DD-PBE0 gives oxalic acid (C₂H₂O₄) [P2₁/c, no. 14] (at 1 GPa) a calculated direct band gap of 7.467 eV.